## wurtzite magnesia in #186, N dopant on an O site, x_N = 4.17%
r2SCAN+rVV10 results
net magnetic moment of the simulation cell (spin only): 1 μB
largest local spin magnetic moment μ$_{spin}$: 0.617 μB

## Al4Se3S in P3m1, neutral Al vacancy (site 2 of 4), 32-atom cell
r2SCAN+D3(BJ) results
remark: doubtful: the moment doesn't fit the electron count, so bands are partly filled on this k-mesh
net magnetic moment of the simulation cell (spin only): 0.556 μB
largest local spin magnetic moment μ$_{spin}$: 0.033 μB

## GaAlN2 in Cm, neutral Ga vacancy (site 1 of 3), 36-atom cell
GGA-PBEsol results
net magnetic moment of the simulation cell (spin only): 3 μB
largest local spin magnetic moment μ$_{spin}$: 0.436 μB

## tetragonal zinc orthotitanate, Cu dopant on a Zn site (4-fold site), 1 in every 8 substituted
GGA-PBE results
remark: doubtful
net magnetic moment of the simulation cell (spin only): 1 μB
largest local spin magnetic moment μ$_{spin}$: 0.562 μB

## zinc-blende indium(III) phosphide, neutral P monovacancy, calculated in a cell of 32 atoms
HSE results
remark: doubtful: differences from other cells or methods may come from unequal k-meshes, smearings or other settings
net magnetic moment of the simulation cell (spin only): 1 μB
largest local spin magnetic moment μ$_{spin}$: 0.023 μB

## vacancy-ordered double perovskite rubidium hexachlorostannate, Bi dopant on a Sn site, 1 in every 4 substituted
GGA-PBE results
net magnetic moment of the simulation cell (spin only): 0.960 μB
largest local spin magnetic moment μ$_{spin}$: 0.130 μB

## orthorhombic LaScO3 in Pnma, neutral La vacancy, 40-atom cell
GGA-PBEsol results
net magnetic moment of the simulation cell (spin only): 3 μB
largest local spin magnetic moment μ$_{spin}$: 0.335 μB

## InYAl$_{2}$N$_{4}$ in #156, neutral In monovacancy, calculated in a cell of 32 atoms
GGA-PBEsol results
remark: doubtful: the moment doesn't fit the electron count, so bands are partly filled on this k-mesh
net magnetic moment of the simulation cell (spin only): 2.134 μB
largest local spin magnetic moment μ$_{spin}$: 0.465 μB

## HfZrSeS3O2, As substituting for O (next to 1 S) in a sheet, under -2% of biaxial strain in its plane, 25% As
r²SCAN results
remark: doubtful: the moment doesn't fit the electron count, so bands are partly filled on this k-mesh
net magnetic moment of the simulation cell (spin only): 0.870 μB
largest local spin magnetic moment μ$_{spin}$: 0.210 μB

## Mg$_{5}$ZnO$_{6}$ in #8, neutral Mg monovacancy (site 4 of 5), calculated in a cell of 36 atoms
r²SCAN results
net magnetic moment of the simulation cell (spin only): 2 μB
largest local spin magnetic moment μ$_{spin}$: 0.202 μB

## Y$_{2}$ScInN$_{4}$ in #47, Si dopant on a N site (next to 2 In, 2 Sc and 2 Y), 1 in every 16 substituted
GGA-PBE results
remark: doubtful
net magnetic moment of the simulation cell (spin only): 0.333 μB
largest local spin magnetic moment μ$_{spin}$: 0.076 μB

## CaZnPI in #160, neutral Zn monovacancy, calculated in a cell of 28 atoms
r2SCAN+D4 results
remark: doubtful
net magnetic moment of the simulation cell (spin only): 0.210 μB
largest local spin magnetic moment μ$_{spin}$: 0.029 μB

## Na2CdSiO4 in C2221, Ga substituting for Si, 1 in 4
r²SCAN results
net magnetic moment of the simulation cell (spin only): 1 μB
largest local spin magnetic moment μ$_{spin}$: 0.157 μB

## ordered Li$_{2}$S$_{0.5}$Se$_{0.5}$ in #166, Bi dopant on a S site, 1 in every 4 substituted
r²SCAN results
remark: doubtful
net magnetic moment of the simulation cell (spin only): 1 μB
largest local spin magnetic moment μ$_{spin}$: 0.253 μB

## spinel cadmium gallate, neutral Cd antisite on the Ga site, calculated in a cell of 28 atoms
GGA-PBE results
net magnetic moment of the simulation cell (spin only): 0.999 μB
largest local spin magnetic moment μ$_{spin}$: 0.123 μB

## TiSiC2 in P1, neutral C vacancy (site 7 of 8), 48-atom cell
r²SCAN results
remark: doubtful: the moment doesn't fit the electron count, so bands are partly filled on this k-mesh
net magnetic moment of the simulation cell (spin only): 1.75 μB
largest local spin magnetic moment μ$_{spin}$: 0.183 μB

## Ga$_{12}$SbTe$_{8}$Se$_{3}$ in #157, middle dopant–dopant configuration
r2SCAN+D3(BJ) results
net magnetic moment of the simulation cell (spin only): 0.000 μB
largest local spin magnetic moment μ$_{spin}$: 0.000 μB

## phenacite-type germanium(IV) nitride, neutral N monovacancy (site 1 of 2), calculated in a cell of 28 atoms
GGA-PBEsol results
remark: doubtful: the moment doesn't fit the electron count, so bands are partly filled on this k-mesh
net magnetic moment of the simulation cell (spin only): 0.519 μB
largest local spin magnetic moment μ$_{spin}$: 0.063 μB

## ordered WS$_{0.5}$Se$_{1.5}$ in #156, Cl dopant on a Se site (site 2 of 3), 1 in every 12 substituted
LDA results
remark: doubtful
net magnetic moment of the simulation cell (spin only): 0.115 μB
largest local spin magnetic moment μ$_{spin}$: 0.016 μB

## ScIn$_{2}$GaO$_{6}$ in #146, W dopant on an In site (site 2 of 2), 1 in every 8 substituted
GGA-PBE results
net magnetic moment of the simulation cell (spin only): 2.927 μB

## cubic perovskite rubidium calcium fluoride, neutral Rb monovacancy, calculated in a cell of 40 atoms
LDA results
net magnetic moment of the simulation cell (spin only): 0.963 μB

## Ca3Ag3AsP2 in P3, neutral P vacancy (next to 3 Ag and 6 Ca), 27-atom cell
HSE results
remark: doubtful
net magnetic moment of the simulation cell (spin only): 1 μB

## HfZrS$_{2}$Se$_{2}$ in #156, N dopant on a S site (next to 3 Zr), 1 in every 8 substituted
HSE results
remark: doubtful
net magnetic moment of the simulation cell (spin only): 0.000 μB
largest local spin magnetic moment μ$_{spin}$: 0.000 μB

## Ag$_{2}$CeYSe$_{4}$ in #12, neutral Se monovacancy (next to 3 Ag, 1 Ce and 2 Y), calculated in a cell of 32 atoms
GGA-PBEsol results
remark: doubtful: the moment doesn't fit the electron count, so bands are partly filled on this k-mesh
net magnetic moment of the simulation cell (spin only): 3.642 μB
largest local spin magnetic moment μ$_{spin}$: 0.927 μB